DFT results

Compound	Space group	System	Method	Remark	Result
Pd2AgCu5	I4/mmm	neutral vacancy on the silver sublattice (V_{Ag}), 32-atom host supercell	DFT-PBEsol	-	D(E) averaged from about 0.4 eV below to about 0.4 eV above EF 0.389 states/eV per atom
MgIrCuAl	F-43m	nickel incorporated on the iridium sublattice (Ni_{Ir}), substitution level 1/8	DFT-r2SCAN	doubtful	D(E) averaged from about 0.4 eV below to about 0.4 eV above EF 0.361 states/eV per atom
PtAg3	Pm-3m	-	AM05	-	D(E) averaged from about 0.4 eV below to about 0.4 eV above EF 0.360 states/eV per atom
ScAgZn4	P6_3mc	-	DFT-PBEsol	-	D(E) averaged from about 0.4 eV below to about 0.4 eV above EF 0.511 states/eV per atom
Ca2Pt2Ge	Fdd2	neutral germanium on the platinum site (Ge_{Pt}), 30-atom host supercell	DFT-HSE06	-	D(E) averaged from about 0.4 eV below to about 0.4 eV above EF 0.293 states/eV per atom
VNiP	P-62m	selenium incorporated on the phosphorus sublattice (Se_{P}) (3-fold site), substitution level 1/9	DFT-HSE06	-	D(E) averaged from about 0.4 eV below to about 0.4 eV above EF 0.349 states/eV per atom
LaNi4In6	I-42m	-	DFT-PBEsol	-	D(E) averaged from about 0.4 eV below to about 0.4 eV above EF 0.459 states/eV per atom; modulus of rigidity (Hill average) 55.02 GPa; VRH Young's modulus 138.9 GPa; second-order elastic constant C11 190.5 GPa; second-order elastic constant C12 40.48 GPa; second-order elastic constant C13 58.84 GPa
BaAgGa3	I4mm	-	r2SCAN+D4+SOC	-	D(E) averaged from about 0.4 eV below to about 0.4 eV above EF 0.408 states/eV per atom
Co2Ga2Sn	P-3m1	neutral vacancy on the gallium sublattice (V_{Ga}), 30-atom host supercell	DFT-HSE06	-	D(E) averaged from about 0.4 eV below to about 0.4 eV above EF 0.215 states/eV per atom; spin polarization near EF -17.90 %
CuAu-type NbIr	-	-	AM05	-	D(E) averaged from about 0.4 eV below to about 0.4 eV above EF 0.828 states/eV per atom
TaWMo5	I4mm	neutral vacancy on the molybdenum sublattice (V_{Mo}) (site 5 of 5), 35-atom host supercell	SG4	-	D(E) averaged from about 0.4 eV below to about 0.4 eV above EF 0.590 states/eV per atom
Zr4Ni7Ge6	Im-3m	antimony incorporated on the germanium sublattice (Sb_{Ge}), substitution level 1/12	DFT (LDA)	-	D(E) averaged from about 0.4 eV below to about 0.4 eV above EF 0.771 states/eV per atom
InVSe2	P-6m2	zinc incorporated on the indium sublattice (Zn_{In}), substitution level 1/9	DFT-r2SCAN	-	D(E) averaged from about 0.4 eV below to about 0.4 eV above EF 0.544 states/eV per atom
ScPd14Ag	P4/mmm	neutral vacancy on the palladium sublattice (V_{Pd}) (site 4 of 5), 32-atom host supercell	DFT (LDA)	-	D(E) averaged from about 0.4 eV below to about 0.4 eV above EF 1.245 states/eV per atom
Ag14GaSn	Amm2	-	HISS	-	D(E) averaged from about 0.4 eV below to about 0.4 eV above EF 0.231 states/eV per atom
PbTe2	I4/mcm	phosphorus incorporated on the tellurium sublattice (P_{Te}), substitution level 1/16	DFT (LDA)	-	D(E) averaged from about 0.4 eV below to about 0.4 eV above EF 0.287 states/eV per atom
ZrRh	Cmcm	-	DFT-HSE06	-	D(E) averaged from about 0.4 eV below to about 0.4 eV above EF 0.339 states/eV per atom
ScAgGa	P6_3/mmc	tantalum incorporated on the scandium sublattice (Ta_{Sc}), substitution level 1/12	optPBE-vdW	-	D(E) averaged from about 0.4 eV below to about 0.4 eV above EF 0.587 states/eV per atom
AgCu2O4	C2/c	nitrogen incorporated on the oxygen sublattice (N_{O}), substitution level 1/16	DFT-r2SCAN	-	D(E) averaged from about 0.4 eV below to about 0.4 eV above EF 0.341 states/eV per atom
Ba3Sr5Mg	Imm2	-	DFT-r2SCAN	-	D(E) averaged from about 0.4 eV below to about 0.4 eV above EF 1.209 states/eV per atom; Ba8Mg–Sr8Mg mixing energy (I4/mmm endmembers as reference) 8.108 meV/atom
Ba3Pd2Zn4	C2/m	lithium incorporated on the zinc sublattice (Li_{Zn}) (next to 1 Pd and 2 Zn), substitution level 1/12	HSE12s	-	D(E) averaged from about 0.4 eV below to about 0.4 eV above EF 0.547 states/eV per atom
TaMo3S6Se2	P-6m2	Cl substituting for Se, 1 in 8	r2SCAN+D3(BJ)	-	D(E) averaged from about 0.4 eV below to about 0.4 eV above EF 0.140 states/eV per atom
MnFe5Ni	R3m	cobalt incorporated on the iron sublattice (Co_{Fe}) (site 4 of 5), 5% Co substitution	r2SCAN+rVV10	-	D(E) averaged from about 0.4 eV below to about 0.4 eV above EF 0.820 states/eV per atom; spin polarization near EF -61.00 %; cell spin magnetic moment 71.83 Bohr magnetons; largest on-site spin moment 3.380 Bohr magnetons
CoSi	R-3m	-	WC	-	D(E) averaged from about 0.4 eV below to about 0.4 eV above EF 0.693 states/eV per atom; spin polarization near EF -37.23 %; largest on-site spin moment 0.492 Bohr magnetons